crystal  space group  theory  magnetic-moment-induced volume change ΔV/V [%]  magnetic deformation proxy [%]
AlIrO4  Cmmm, #65  r²SCAN  0.25  0.08